Calculated properties

Compound; Symmetry; System; Method; Result
Mg3Au2Sn; No. 123; -; r2SCAN meta-GGA; "crystallographic density D_x 8.30 g/cc; decomposition energy (negative if stable) 56 meV atom⁻¹; atomization energy per atom 2.98 eV atom⁻¹; density of states at the Fermi energy 0.30 per eV per atom"
Ni6SnSi; No. 123; -; r2SCAN meta-GGA; volume per atom 11 A^3/atom
antifluorite Na2O; -; -; HSE06 hybrid DFT; theoretical bandgap energy 3.5 eV
Zn15Hf16RuO48; P1; -; HSE06 hybrid DFT; theoretical bandgap energy 3.4 eV
Cu2Si; No. 189; (10-10) face; r2SCAN meta-GGA; E_surf 1.2 J m⁻²
NiCu2Zn; P4/mmm; -; OFR2; magnetic moment per atom 0.0 μB/atom
GdRhTe; No. 62; (211) face; r2SCAN+rVV10; E_surf 0.9 J m⁻²
CaMn3(P2O7)2; No. 14; (11-1) face; r2SCAN+U; E_surf 0.8 J m⁻²
Ti5In3; No. 123; -; r2SCAN meta-GGA; volume per atom 19 A^3/atom
Zn2FeCr3O8; No. 166; -; r2SCAN meta-GGA; magnetic moment per atom 0.0 μB/atom
RbAg3Al2; No. 191; -; r2SCAN meta-GGA; formation energy per atom 0.0 eV atom⁻¹
MgHgZn2S4; No. 121; -; r2SCAN meta-GGA; volume per atom 22 A^3/atom
YCrB4; No. 55; -; r2SCAN+rVV10; "elongation of the Wulff shape 1.028; flatness of the equilibrium crystal habit 1.02; Wulff area fraction of the main facet family 30 %; mean surface energy of the equilibrium morphology 2.97 J m⁻²; ΔE_f (5 nm particle) -0.488 eV atom⁻¹; degree of sphericity of the equilibrium crystal habit 0.95"
Zr15GeO32; P1; -; DFT (PBEsol); magnetic moment per atom 0.0 μB/atom
Ni2GeO4; Fd-3m; gap: HSE06, wavelength: 589, thickness: 500; r2SCAN with independent particles and HSE06's gap; "α at λ = 589 nm 0.00 per μm; photovoltaic efficiency limit for an absorber thickness of 500 nm 0.0 %; high-frequency dielectric constant ε_∞ in the independent-particle approximation 4.16; Abbe number (ν_d) 27.0"
Sr2CaTeO6; No. 14; -; r2SCAN meta-GGA; magnetic moment per atom 0.0 μB/atom